Simulation summary

* In2GaP3 (Imm2), -0.8% uniaxial strain along [010]: DFT (PBEsol) lowest zone-center optical phonon frequency (negative if imaginary) 66.50 cm-1
* zinc-blende AlP (F-43m): DFT (PBEsol) average electronic part of the relative permittivity 8.299, long-wavelength index of refraction (isotropic average) 2.881, double refraction (n$_e$ − n$_o$) 0.000; vs experiment: electronic permittivity 7.56, refractive index 3 (zincblende, at 500 nm)
* Au-Al compound Au$_3$Al (No. 221): EAM (force field) longitudinal wave velocity of the polycrystalline aggregate 3.356 km/s, transverse sound velocity v$_t$ of the polycrystalline aggregate 1.316 km/s, elastic-constant Debye temperature T$_D$ 172.9 K
* HfSi$_5$C$_6$ (No. 156): GFN1-xTB (tight binding) calculated band-gap energy 1.2 eV
* Co-Ru-Al compound CoRuAl (No. 216): LAK (remark: doubtful) mean Fermi velocity ⟨v$_F$⟩ 4.482 10⁵ m/s
* Pb3P2As4Cl4 (P3m1): DFT-LDA (remark: doubtful: it includes the strain energy of another functional's geometry) ΔH$_f$ -0.1 eV per atom
* barium yttrium tantalate (No. 225): DFT (PBEsol) lowest zone-center optical phonon frequency (negative if imaginary) -101.7 cm-1
* Ga$_3$As$_2$Sb (No. 44), -1% biaxial strain in the (100) plane: HSE06@PBE calculated lowest direct band-gap energy E$_{dir}$ 0.901 eV
* Cr2Te3 (R-3): PET-OMat-S (machine-learned potential) (remark: without LO-TO splitting) maximum zone-center phonon frequency (no LO-TO splitting) 221 cm-1
* Ta4GaTe4Se4 (F-43m): MACE-MPA-0 (machine-learned potential) ΔH$_f$ -0.6 eV per atom
* GeCO$_4$ (No. 5): PET-MAD-S 1.6 (machine-learned potential) cell volume per atom 14 Å3/atom
* WTiSi2 (Pmc21), -2% uniaxial strain along [001]: DFT (PBEsol) cell volume per atom 14 Å3/atom
* tantalum niobium phosphide TaNbP$_2$ (No. 44): DFT (PBE) cell volume per atom 16 Å3/atom
* Ge$_3$Si$_5$ (No. 156), -1.5% biaxial strain in the (0001) plane: DFT (PBEsol) cell volume per atom 21 Å3/atom
* tantalum palladium germanide TaPdGe (No. 129): DFT (PBE) cell volume per atom 17 Å3/atom
* t-zirconium dioxide, +2% uniaxial strain along [110], other dimensions held: HSE06@PBE calculated lowest direct band-gap energy E$_{dir}$ 6.020 eV; vs experiment: ZrO2 (tetragonal, P42/nmc): smallest direct gap 5.87 eV (film, nanostructure, 5 nm layers in Al2O3 nanolaminate, Al2O3 absorption subtracted, optical transmission and reflection)
* CoNi3Si4 (R3), +2% uniaxial strain along [0001]: DFT-LDA average DOS within approximately ±0.2 eV of the Fermi level 0.279 states/eV per atom, strain energy 3.085 meV/atom, uniaxial stress σ (positive in tension) 4.522 GPa
* Sc3AlN4 (C2/m), -1.6% biaxial strain in the (001) plane: HSE06 hybrid DFT calculated band-gap energy 1.3 eV
* BiTaSe4, sheet, +1% uniaxial strain in its plane, at right angles to a shortest lattice vector, other dimensions held: DFT (PBE) mean nearest-neighbour distance 2.641 Å, distance between the outermost atomic planes 3.456 Å, shortest Ta nearest-neighbour distance 2.505 Å, d$_{max}$ from Ta to its first coordination shell 2.679 Å
* rubidium gallium hydride RbGaH$_4$ (No. 119): DFT-LDA hole conductivity effective mass (directional harmonic mean) 0.859 m_0
* lanthanum yttrium chromium oxide LaYCr$_2$O$_6$ (No. 146): DFT (PBEsol) maximum local spin moment 2.236 μB
* vanadium tungsten nitride VWN$_2$ (No. 44): DFT (PBE) average DOS within approximately ±0.2 eV of the Fermi level 0.527 states/eV per atom, mean Fermi velocity ⟨v$_F$⟩ 3.843 10⁵ m/s
* indium monoselenide, atomically thin sheet, +4% uniaxial strain along a shortest lattice vector: DFT (PBEsol) resulting in-plane strain in the transverse direction -0.268 %
* TiSiC$_2$ (No. 156), -1% uniaxial strain along [0001]: r2SCAN meta-GGA average electronic part of the relative permittivity 11.22, long-wavelength index of refraction (isotropic average) 3.349
* WMoN2 (P3m1): WC cell volume per atom 12 Å3/atom
* SrSeO4 (F-43m): r2SCAN meta-GGA calculated band-gap energy 3.6 eV
* niobium tungsten molybdenum sulfide NbWMo$_2$S$_8$ (No. 44), +0.5% biaxial strain in the (010) plane: vdW-DF cell volume per atom 20 Å3/atom
* SnSiO4 (Cmmm), on the lattice of SnGeO4: CHGNet 0.3.0 (machine-learned potential) polycrystalline shear modulus in the Voigt-Reuss-Hill approximation 41.11 GPa, Young's modulus (Voigt–Reuss–Hill average) 111.8 GPa, Poisson's ratio from the Hill-averaged bulk and shear moduli 0.360, longitudinal wave velocity of the polycrystalline aggregate 5.993 km/s, transverse sound velocity v$_t$ of the polycrystalline aggregate 2.805 km/s, elastic-constant Debye temperature T$_D$ 420.6 K
* IrCu6Al (R-3m): MACE-MPA-0 (machine-learned potential) cell volume per atom 13 Å3/atom
* K5AgSe3 (P-62m): HSE06 hybrid DFT calculated lowest direct band-gap energy E$_{dir}$ 1.991 eV
* VPd2Pb (Fm-3m), on the lattice of VNi2Pb: DFT (PBE) net spin moment 0.5 μ_B/atom
* CeRu2Si2 (No. 139): DFT (PBE) (remark: doubtful) average DOS within approximately ±0.2 eV of the Fermi level 1.126 states/eV per atom